Calculated properties

[r2SCAN] CaLiSn (No. 187): real part of the dielectric function at 633 nm = 8.2, imaginary part of the dielectric constant at a wavelength of 633 nm = 14
[r2SCAN] Al3Co (No. 194): real part of the dielectric function at 633 nm = 16, imaginary part of the dielectric constant at a wavelength of 633 nm = 21
[r2SCAN] NiPtV (No. 44): real part of the dielectric function at 633 nm = 9.0, imaginary part of the dielectric constant at a wavelength of 633 nm = 41
[r2SCAN] Pd2CuAg2 (C2/c): real part of the dielectric function at 633 nm = -5.9, imaginary part of the dielectric constant at a wavelength of 633 nm = 17
[r2SCAN+rVV10] Ir2La2Te (No. 194): real part of the dielectric function at 633 nm = 13, imaginary part of the dielectric constant at a wavelength of 633 nm = 19
[r2SCAN] LaY5Au4 (P4/mmm): real part of the dielectric function at 633 nm = -6.7, imaginary part of the dielectric constant at a wavelength of 633 nm = 11
[r2SCAN] ZrNb14W (Cmmm): real part of the dielectric function at 633 nm = -2.9, imaginary part of the dielectric constant at a wavelength of 633 nm = 18
[r2SCAN] GaLa2Ni4P3 (No. 115): real part of the dielectric function at 633 nm = 4.2, imaginary part of the dielectric constant at a wavelength of 633 nm = 11
[r2SCAN] AgAu6Zn2 (No. 189): real part of the dielectric function at 633 nm = -13, imaginary part of the dielectric constant at a wavelength of 633 nm = 8.7
[r2SCAN] Zr6MoRh (I4/mmm): real part of the dielectric function at 633 nm = 2.0, imaginary part of the dielectric constant at a wavelength of 633 nm = 26
[r2SCAN] Pt7Si2Sn (No. 139): real part of the dielectric function at 633 nm = 0.19, imaginary part of the dielectric constant at a wavelength of 633 nm = 24
[r2SCAN] Al4CaNi (No. 63): real part of the dielectric function at 633 nm = -5.7, imaginary part of the dielectric constant at a wavelength of 633 nm = 23
[r2SCAN] MoV4 (No. 166): real part of the dielectric function at 633 nm = 0.19, imaginary part of the dielectric constant at a wavelength of 633 nm = 26
[r2SCAN] AgAu5Pd6 (No. 10): real part of the dielectric function at 633 nm = -7.0, imaginary part of the dielectric constant at a wavelength of 633 nm = 16
[r2SCAN] Ba2Pt3Si5 (No. 72): real part of the dielectric function at 633 nm = -1.9, imaginary part of the dielectric constant at a wavelength of 633 nm = 14
[r2SCAN] Y2Rh2Ir3B4 (Fmmm): real part of the dielectric function at 633 nm = 7.5, imaginary part of the dielectric constant at a wavelength of 633 nm = 23